First-principles data

We ran harmonic transition-state theory on RPBE//rev-vdW-DF2 on the bond-breaking step NH₃* → NH₂* + hydrogen adatom on molybdenum (110) with a preadsorbed CH₂CHCHCH₂ density of 1.8 nm⁻² (cell cross-section 1.12 nm^2) (remark: the layer has a lower arrangement that the search missed; any barrier to entering the layer is left out) and found that its common logarithm of the reaction probability per surface collision from the gas phase at 300 °C, layer blocking not included is -6.1.
We ran harmonic transition-state theory on r²SCAN+rVV10//rev-vdW-DF2 on the bond-breaking step (CH₃)₂NNH₂* → CH₃N(CH₂)NH₂* + hydrogen adatom on rhodium (111) with a preadsorbed PF₃ density of 3.0 nm⁻² (cell cross-section 1.01 nm^2) (remark: the same calculation in rev-vdW-DF2 missed its lab check on clean surfaces' barriers; the barrier may be too high, as the path starts above the reactants' lowest state; the layer rearranges into a higher form than its reference, and a lower one may exist; any barrier to entering the layer is left out; the slab's lower magnetic state isn't used; may be too fast, as any rise to the separated fragments isn't counted) and found that its common logarithm of the reaction probability per surface collision from the gas phase at 300 °C, layer blocking not included is 0.0.
When the reaction Ir(hfac)(CO)2* → Ir(CO)2* + hfac* on Ir(111) precovered with 11.2 Al per nm² (1.61 nm² cell, hfac: hexafluoroacetylacetonate) is calculated with harmonic transition-state theory on r²SCAN+rVV10//rev-vdW-DF2 (remark: the same calculation in rev-vdW-DF2 missed its lab check on clean surfaces' barriers; the surface itself rearranges; the search may have missed a lower arrangement of the layer; the saddle is mainly another motion than the bond's breaking; may be too fast, as any rise to the separated fragments isn't counted; further bonds break past the saddle), the log10 of the reactive sticking coefficient at 300 °C is 0.0.
We ran harmonic transition-state theory on optB88-vdW//rev-vdW-DF2 on the reaction AlH3(N(CH3)3)* → AlH2(N(CH3)3)* + H* on Al-terminated Al3Ti(110) precovered with 15.0 F per nm² (cell cross-section 1.4 nm^2) (remark: the same calculation in rev-vdW-DF2 missed its lab check on clean surfaces' barriers; the layer has a lower arrangement that the search missed; the barrier may be far too high, as the path may not begin at the reactant's lowest pose; the surface itself rearranges; counts from the reactant's rearranged layer; the top may be too high, as its layer is in a higher form than the reactant's; may include a further rebuilding of the surface; any barrier to entering the layer is left out; may be too fast, as any rise to the separated fragments isn't counted) and found that its common logarithm of the reaction probability per surface collision from the gas phase at 300 °C, layer blocking not included is -5.4.
When SiCl₂(ads) → SiCl(ads) + Cl(ads) over Cl-precovered (3.5 per nm²) Ni/Si-terminated NiSi(111) (cell cross-section 1.16 nm^2) is calculated with harmonic transition-state theory on RPBE//rev-vdW-DF2 (remark: the saddle has no imaginary mode on a rigid slab; the surface itself rearranges; any barrier to entering the layer is left out), the common logarithm of the reaction probability per surface collision from the gas phase at 300 °C, layer blocking not included is -0.6.
We ran harmonic transition-state theory on r²SCAN+rVV10//rev-vdW-DF2 on SiH₄* → SiH₃* + H* on the Si-terminated TaSi₂(101̄2) surface with 7.9 CH₃O/nm² preadsorbed (cell cross-section 1.53 nm^2) (remark: the same calculation in rev-vdW-DF2 missed its lab check on clean surfaces' barriers; the layer has a lower arrangement that the search missed; the surface itself rearranges; counts from the reactant's rearranged layer; the top may be too high, as its layer is in a higher form than the reactant's; the search may have missed a lower arrangement of the layer; may include a further rebuilding of the surface; any barrier to entering the layer is left out) and found that its common logarithm of the reaction probability per surface collision from the gas phase at 300 °C, layer blocking not included is -2.7.
When the reaction MoCl4* → MoCl3* + Cl* on Si-terminated tetragonal MoSi2(112) precovered with 16.9 Si per nm² (1.24 nm² cell) is calculated with harmonic transition-state theory on rev-vdW-DF2 (remark: this method missed its lab check on clean surfaces' barriers; the layer has a lower arrangement that the search missed; the surface itself rearranges; counts from the reactant's rearranged layer; the barrier may be too low, as DFT didn't follow the whole path; may be too fast, as any rise to the separated fragments isn't counted), the log10 of the reactive sticking coefficient at 300 °C is 0.0.
We ran harmonic transition-state theory on r²SCAN+rVV10//rev-vdW-DF2 on Ru(acac)3(ads) → Ru(acac)2(ads) + acac(ads) on CO-precovered Ru(0001) (5.7 CO/nm²) (1.59 nm² cell, acac: acetylacetonate) (remark: the same calculation in rev-vdW-DF2 missed its lab check on clean surfaces' barriers; the path may rise further; any barrier to entering the layer is left out; only an estimate, as no saddle converged; may be too fast, as any rise to the separated fragments isn't counted) and found that its common logarithm of the reaction probability per surface collision from the gas phase at 300 °C, layer blocking not included is 0.0.
When the reaction CO* → C* + O* on Si-terminated NbSi2(10-12) precovered with 11.7 O per nm² (1.53 nm² cell) is calculated with harmonic transition-state theory on optB88-vdW//rev-vdW-DF2 (remark: the same calculation in rev-vdW-DF2 missed its lab check on clean surfaces' barriers; the layer has a lower arrangement that the search missed; the surface itself rearranges; may include a further rebuilding of the surface; any barrier to entering the layer is left out), the common logarithm of the reaction probability per surface collision from the gas phase at 300 °C, layer blocking not included is 0.0.
We ran harmonic transition-state theory on RPBE//rev-vdW-DF2 on the reaction Ti(N(CH3)2)2Cl2* → Ti(N(CH3)2)2Cl* + Cl* on Al-terminated γ-TiAl(110) precovered with 7.3 CH3 per nm² (cell cross-section 1.37 nm^2) (remark: the barrier may be far too high, as the path may not begin at the reactant's lowest pose; the surface itself rearranges; counts from the reactant's rearranged layer; any barrier to entering the layer is left out; may be too fast, as any rise to the separated fragments isn't counted) and found that its common logarithm of the reaction probability per surface collision from the gas phase at 300 °C, layer blocking not included is -23.7.
When SiH₂Cl₂* → SiHCl₂* + H* on Cl-precovered, Si-terminated tetragonal WSi₂(112) (8.0 Cl/nm²) (cell cross-section 1.24 nm^2) is calculated with harmonic transition-state theory on r²SCAN+rVV10//rev-vdW-DF2 (remark: the same calculation in rev-vdW-DF2 missed its lab check on clean surfaces' barriers; the layer has a lower arrangement that the search missed; the surface itself rearranges; counts from the reactant's rearranged layer; the top may be too high, as its layer is in a higher form than the reactant's; may include a further rebuilding of the surface), the common logarithm of the reaction probability per surface collision from the gas phase at 300 °C, layer blocking not included is -21.6.
We ran harmonic transition-state theory on RPBE//rev-vdW-DF2 on the reaction Si2H6* → 2 SiH3* on Ni-terminated δ-Ni2Si(100) (axes b < a < c) precovered with 13.4 Si per nm² (cell cross-section 1.05 nm^2) and found that its log10 of the reactive sticking coefficient at 300 °C is -15.8.
We ran harmonic transition-state theory on rev-vdW-DF2 on the reaction SiHCl3* → SiCl3* + H* on Si-terminated CoSi2(111) precovered with 6.3 CH2CHCH2 per nm² (1.12 nm² cell) (remark: this method missed its lab check on clean surfaces' barriers; the barrier may be too high, as the path starts above the reactants' lowest state; the surface itself rearranges; the layer rearranges into a higher form than its reference, and a lower one may exist; the search may have missed a lower arrangement of the layer; the barrier may be too low, as DFT didn't follow the whole path; may be too fast, as any rise to the separated fragments isn't counted) and found that its common logarithm of the reaction probability per surface collision from the gas phase at 300 °C, layer blocking not included is -18.5.
We ran harmonic transition-state theory on RPBE//rev-vdW-DF2 on the reaction AlH(CH3)2* → Al(CH3)2* + H* on Al-terminated Al3Ta(110) precovered with 3.6 N(CH3)2 per nm² (1.4 nm² cell) and found that its common logarithm of the reaction probability per surface collision from the gas phase at 300 °C, layer blocking not included is -13.3.
We ran harmonic transition-state theory on optB88-vdW//rev-vdW-DF2 on Co(CH₂CHCH₂)(CO)₃* ⟶ Co(CH₂CHCH₂)(CO)₂* + CO* on Co/Si-terminated CoSi(100) with an Cl areal density of 6.4 atoms per nm² (cell cross-section 1.56 nm^2) (remark: the same calculation in rev-vdW-DF2 missed its lab check on clean surfaces' barriers; the barrier may be too high, as the path starts above the reactants' lowest state; the saddle has no imaginary mode on a rigid slab; the surface itself rearranges; the layer rearranges into a higher form than its reference, and a lower one may exist; may be too fast, as any rise to the separated fragments isn't counted) and found that its common logarithm of the reaction probability per surface collision from the gas phase at 300 °C, layer blocking not included is -11.3.
We ran harmonic transition-state theory on rev-vdW-DF2 on AlH(CH₃)₂* → Al(CH₃)₂* + H* on the Al-terminated RuAl(100) surface with 11.2 CO/nm² preadsorbed (cell cross-section 1.07 nm^2) (remark: this method missed its lab check on clean surfaces' barriers; the surface itself rearranges; the layer rearranges into a higher form than its reference, and a lower one may exist) and found that its common logarithm of the reaction probability per surface collision from the gas phase at 300 °C, layer blocking not included is -16.9.